First-principles data

With PET-MAD-S 1.6 (machine-learned potential), we obtain for YHfSb (P4/nmm) a Hill-averaged shear modulus G_H of 37.00 GPa, a Young's modulus E in the Hill approximation of 95.70 GPa, a single-crystal elastic constant C11 of 101.8 GPa, a single-crystal elastic constant C12 of 73.64 GPa, a single-crystal elastic constant C13 of 46.93 GPa and a single-crystal elastic constant C33 of 158.5 GPa.
With GFN1-xTB (tight binding), we obtain for In3P2As (C222) a Hill-averaged shear modulus G_H of 20.63 GPa, a Young's modulus E in the Hill approximation of 55.74 GPa, a Poisson's ratio (Hill) of 0.351, an empirically estimated Vickers hardness of 3.114 GPa, a longitudinal sound velocity v_l (polycrystalline) of 4.271 km/s and a polycrystalline transverse sound velocity of 2.045 km/s.
With PET-OMAD-S (machine-learned potential), we obtain for ordered Ga0.25Al0.75P0.25Sb0.75 (Pm) a Hill-averaged shear modulus G_H of 29.80 GPa, a Young's modulus E in the Hill approximation of 75.91 GPa, a Poisson's ratio (Hill) of 0.274, an empirically estimated Vickers hardness of 4.500 GPa, a longitudinal sound velocity v_l (polycrystalline) of 4.725 km/s and a polycrystalline transverse sound velocity of 2.637 km/s.
Calculations on Nb4CuAl (I422) with SevenNet-0 (machine-learned potential) yield a Hill-averaged shear modulus G_H of 24.91 GPa, a Young's modulus E in the Hill approximation of 71.23 GPa, a single-crystal elastic constant C11 of 200.7 GPa, a single-crystal elastic constant C12 of 161.6 GPa, a single-crystal elastic constant C13 of 150.7 GPa and a single-crystal elastic constant C33 of 197.2 GPa.
Calculations on ordered Cd0.75Zn0.25Se0.25Te0.75 (R3m) with Stillinger-Weber (force field) yield a Hill-averaged shear modulus G_H of 23.21 GPa, a Young's modulus E in the Hill approximation of 60.13 GPa, a single-crystal elastic constant C11 of 82.37 GPa, a single-crystal elastic constant C12 of 33.67 GPa, a single-crystal elastic constant C13 of 30.79 GPa and a single-crystal elastic constant C33 of 85.79 GPa.
Calculations on AgIn2PSe2 (I-4m2) with PET-OMat-S (machine-learned potential) yield a Hill-averaged shear modulus G_H of 18.92 GPa, a Young's modulus E in the Hill approximation of 50.22 GPa, a single-crystal elastic constant C11 of 79.59 GPa, a single-crystal elastic constant C12 of 25.63 GPa, a single-crystal elastic constant C13 of 39.90 GPa and a single-crystal elastic constant C33 of 64.70 GPa.
Calculations on CdAlBiS (R3m) with PET-OMAD-S (machine-learned potential) yield a Hill-averaged shear modulus G_H of 17.14 GPa, a Young's modulus E in the Hill approximation of 45.71 GPa, a single-crystal elastic constant C11 of 75.34 GPa, a single-crystal elastic constant C12 of 34.56 GPa, a single-crystal elastic constant C13 of 27.49 GPa and a single-crystal elastic constant C33 of 81.87 GPa.
With PET-OMat-S (machine-learned potential), we obtain for In6P5Sb (P3m1) a Hill-averaged shear modulus G_H of 26.26 GPa, a Young's modulus E in the Hill approximation of 67.46 GPa, a single-crystal elastic constant C11 of 86.71 GPa, a single-crystal elastic constant C12 of 36.68 GPa, a single-crystal elastic constant C13 of 29.30 GPa and a single-crystal elastic constant C33 of 105.6 GPa.
With PET-OMAD-S (machine-learned potential), we obtain for HfAlSi (Fdd2) a Hill-averaged shear modulus G_H of 29.98 GPa, a Young's modulus E in the Hill approximation of 82.97 GPa, a Poisson's ratio (Hill) of 0.384, a longitudinal sound velocity v_l (polycrystalline) of 4.550 km/s, a polycrystalline transverse sound velocity of 1.976 km/s and an elastic Debye temperature θ_D of 259.2 K.
Calculations on InGa5AlAs7 (R3m) with PET-MAD-S 1.6 (machine-learned potential) yield a Hill-averaged shear modulus G_H of 37.17 GPa, a Young's modulus E in the Hill approximation of 92.95 GPa, a single-crystal elastic constant C11 of 117.5 GPa, a single-crystal elastic constant C12 of 37.04 GPa, a single-crystal elastic constant C13 of 29.91 GPa and a single-crystal elastic constant C33 of 129.9 GPa.
With PET-MAD-S 1.6 (machine-learned potential), we obtain for Ti4Zr3VGe4 (I-42m) a Hill-averaged shear modulus G_H of 33.33 GPa, a Young's modulus E in the Hill approximation of 91.00 GPa, a Γ-point frequency of the computational cell's topmost phonon branch of 292.6 1/cm, a TiVGe–TiZrGe mixing energy (P4/nmm endmembers as reference) of 33.99 meV per atom, a Poisson's ratio (Hill) of 0.365 and a longitudinal sound velocity v_l (polycrystalline) of 4.985 km/s.
With PET-OMAD-S (machine-learned potential), we obtain for TiNbGe4 (F222) a Hill-averaged shear modulus G_H of 94.52 GPa, a Young's modulus E in the Hill approximation of 228.6 GPa, a Poisson's ratio (Hill) of 0.209, a longitudinal sound velocity v_l (polycrystalline) of 5.812 km/s, a polycrystalline transverse sound velocity of 3.525 km/s and an elastic Debye temperature θ_D of 463.2 K.